LuCuO2 (P63/mmc)
functional: HSE06+BSE
remark: doubtful
electron–hole binding energy of the lowest direct excitonic state: 0.836 eV
index of refraction at 589 nm (excitons included): 2.354

trigonal Co₂Si₃ (P-3m1)
functional: HSE06
D(E) averaged from about 0.2 eV below to about 0.2 eV above EF: 0.217 states/eV per atom

tetragonal Y₂BiO₂ (I4/mmm), +4.5% [100] uniaxial strain
functional: PBEsol
lowest optical-branch frequency at the BZ center (negative for an imaginary mode): 58.11 1/cm

tetragonal Y₃Ru₂Cd (P4/mmm)
functional: r2SCAN
D(E) averaged from about 0.2 eV below to about 0.2 eV above EF: 0.622 states/eV per atom
intraband plasma frequency ωp (isotropic average): 4.967 eV
unscreened plasma energy in the basal plane: 5.044 eV
Drude plasma frequency for light polarized along c: 4.811 eV
ρ × λ (directional average): 11.87 10⁻¹⁶ Ω m²
(ρλ)_ab: 11.29 10⁻¹⁶ Ω m²

Ga2SeTe2 (Cc), -1.5% biaxial strain in the (010) plane
functional: PBEsol
lowest optical-branch frequency at the BZ center (negative for an imaginary mode): 35.97 1/cm

rhombohedral Ti₃VC₃N (R3m)
functional: r2SCAN
D(E) averaged from about 0.2 eV below to about 0.2 eV above EF: 0.320 states/eV per atom

cubic CuSnBi (F-43m), under an applied pressure of 3 GPa
functional: r2SCAN
lowest optical-branch frequency at the BZ center (negative for an imaginary mode): 86.72 1/cm

GeVTe3 (R-3), on the lattice of GeCrTe3
functional: PBEsol+DMFT
largest paramagnetic-state d-shell local moment at long times: 2.645 μB
largest instantaneous d-shell magnetic moment: 2.967 μB

cubic BaPdTe (F-43m)
functional: HSE06
remark: doubtful: it includes the strain energy of another functional's geometry
formation energy: -1.27 eV/atom

Mg2Sc2N2SO (I4/mmm)
functional: r2SCAN
hole conductivity effective mass (directional harmonic mean): 0.372 m_e
highest zone-center phonon frequency of the computed cell: 570.3 1/cm

BaSbAsO6 (P312), at 16 GPa
functional: PBEsol
calculated minimum direct energy gap: 3.819 eV

orthorhombic Ti₂MoAlN₂ (Imm2), under an applied pressure of 4 GPa
functional: PBEsol
atomic volume: 11.6 Å^3/atom

orthorhombic MgZn₂Al₃ (Cmmm)
functional: r2SCAN
D(E) averaged from about 0.2 eV below to about 0.2 eV above EF: 0.334 states/eV per atom
Hill shear modulus: 36.06 GPa
VRH-averaged elastic modulus E: 93.54 GPa
ν_VRH: 0.297
longitudinal wave velocity of the polycrystalline aggregate: 5.591 km s⁻¹
shear sound speed (polycrystalline): 3.005 km s⁻¹

orthorhombic InGaAl₃As₅ (Imm2), lattice fixed to that of InGaAl₃P₅
functional: PBEsol
remark: without LO-TO splitting
ω_max(Γ): 419 1/cm

AgInGeSe4 (I-4)
functional: MACE-MPA-0 (machine-learned potential)
lowest optical-branch frequency at the BZ center (negative for an imaginary mode): 45.15 1/cm

L12 Cu3Al (Pm-3m)
functional: r2SCAN
compression modulus: 149 GPa